Computed values

## Zr2TaSnSe8 (#6), freestanding sheet, 1 monolayer
rVV10 results
cleaving energy: 0.40 J/m^2

## NiO2F(110) slab (#20), t_film = 7.9 Å
DFT-HSE06 results
remark: doubtful: it includes the strain energy of another functional's geometry
E_surf: -1.39 J/m^2

## cubic CrN(001) slab, t_film = 6.1 Å
HSE03 results
remark: not the ground state
magnetization M: 1.50 μB/atom

## Rb2LiRhBr6 (#164)
SevenNet-l3i5+D3(BJ) (machine-learned potential) results
G_Hill: 4.28 GPa
Young's modulus (Voigt–Reuss–Hill average): 11.73 GPa
elastic stiffness constant C11: 29.51 GPa
elastic stiffness constant C12: 12.21 GPa
elastic stiffness constant C13: 5.45 GPa
elastic stiffness constant C33: 29.83 GPa

## Ca2LaAl9 (#12)
DFT-HSE06 results
electronic DOS in a window of about ±0.4 eV centered on the Fermi energy: 0.366 states/eV per atom

## Ag2ZnGeTe4 (#82), point defect As_Te, 1 out of 16
DFT-PBEsol results
calculated energy separation between the highest filled and lowest empty states: 0.000 eV

## TaPd3(10-10) slab (#194), t_film = 14.2 Å
DFT-PBEsol results
E_vac − EF: 4.88 eV

## Ca2AgGa3Al4 (#21), point defect Ge_Ga (4-fold site), 1 out of 9
DFT-HSE06 results
ΔE_sub: 0.21 eV

## ZnTe (P42/mnm), (100) surface, 11.1 Å film
DFT-r2SCAN results
E_surf: 0.19 J/m^2
lab value: ZnTe (F-43m): surface energy 0.56 J/m² ((110) face, fracture energy, fracture experiments)

## Hf3Ti2S4Se6 (Cm), sheet, 2 layers
DFT-r2SCAN results
EA: 5.46 eV

## Ti3V (Cmcm)
DFT-r2SCAN results
average volume per atom: 16.2 Å^3/atom

## Pd2Si (#157), point defect Sc_Pd (4-fold site), 1 out of 18
r²SCAN-L results
electronic DOS in a window of about ±0.4 eV centered on the Fermi energy: 0.258 states/eV per atom

## Nb2O3(001) slab (#15), t_film = 9.2 Å
DFT-r2SCAN results
electronic DOS in a window of about ±0.2 eV centered on the Fermi energy: 0.542 states/eV per atom

## Ba6PtS5(010) slab (#12), t_film = 13.4 Å
DFT-HSE06 results
ionisation energy: 4.51 eV

## Nb6Mo5Mn(001) slab (#71), t_film = 13.4 Å
DFT-PBEsol results
calculated bandgap: 0.00 eV

## La2FePdO6 (#148), point defect Ni_Pd, 1 out of 4
DFT-r2SCAN results
remark: not the ground state
ΔE_sub: -1.88 eV

## A15 V3Sn (Pm-3n)
AM05 results
electronic DOS in a window of about ±0.4 eV centered on the Fermi energy: 1.390 states/eV per atom

## CaMg2Rh (#62), point defect v_Ca^{×}, supercell size: 32 atoms
SCAN+rVV10 results
electronic DOS in a window of about ±0.4 eV centered on the Fermi energy: 0.432 states/eV per atom

## 2H-NbS2, point defect Sr_Nb, 1 out of 8
rVV10 results
remark: doubtful: the cells may differ in a second way, such as a distortion that only some of them made, so their differences needn't come from the stated change
electronic DOS in a window of about ±0.4 eV centered on the Fermi energy: 0.640 states/eV per atom

## CoNiAu2Sn8 (I4/mmm)
vdW-DF3-opt1 results
electronic DOS in a window of about ±0.4 eV centered on the Fermi energy: 0.496 states/eV per atom

## Hf4Se (I-42d), (100) surface, 12.4 Å film
DFT-PBEsol results
E_vac − EF: 3.30 eV

## BaMgTe2O7 (Ama2), La substituting for Ba, 1 in 4
DFT-HSE06 results
remark: doubtful: it includes the strain energy of another functional's geometry
ΔE_sub: -0.40 eV

## Ta4Cr3 (#65), vanadium on the Ta site (15-fold site), 1 out of 16
DFT-r2SCAN results
unit-cell edge length a: 4.850 Å
length of lattice vector b: 8.398 Å
c: 5.229 Å
average nearest-neighbor distance at the 15-coordinate dopant site: 2.963 Å
ΔV/V (per-atom volumes): -0.827 %

## LaYMo2O8 (#119)
DFT-r2SCAN results
remark: doubtful: the cell and its end members may not have kept one structure
LaMoO4–YMoO4 mixing energy (I41/amd endmembers as reference): 15.44 meV/atom

## HfTiTe4 (Imma), Sc substituting for Hf, 1 in 4
DFT-PBEsol results
electronic DOS in a window of about ±0.4 eV centered on the Fermi energy: 0.401 states/eV per atom

## YMoN3 (C2/c)
DFT-r2SCAN results
unit-cell edge length a: 10.92 Å
length of lattice vector b: 9.394 Å
c: 6.199 Å
volumetric mass density: 5.065 g cm⁻³
average nearest-neighbor distance: 1.913 Å
β (conventional cell): 110.7 deg

## ZrTe2 (#166)
MS-PBEl results
electronic DOS in a window of about ±0.2 eV centered on the Fermi energy: 0.260 states/eV per atom
average electron speed at the Fermi level: 4.613 10⁵ m/s

## Hf2WAlGa2 (#12)
DFT-HSE06 results
calculated bandgap: 0.00 eV

## EuCa2Pb4 (Immm)
MACE-MPA-0 (machine-learned potential) results
average volume per atom: 33.6 Å^3/atom

## Mo3SnS4Se4 (P3m1), As substituting for S (site 2 of 4), 1 in 12
DFT-r2SCAN results
electronic DOS in a window of about ±0.4 eV centered on the Fermi energy: 0.197 states/eV per atom

## SmBiO2Br2 (#99)
HLE17 results
electronic DOS in a window of about ±0.4 eV centered on the Fermi energy: 0.895 states/eV per atom
spin polarization near the Fermi level: 73.94 %
maximum local spin moment: 5.205 μ_B

## SrSbO2Cl (P21/m), (010) surface, 6.2 Å film
HSEsol results
ionisation energy: 6.00 eV